Simulation summary

When PbGeSi4 (#44) is calculated with HSE06, the calculated band gap is 0.6 eV.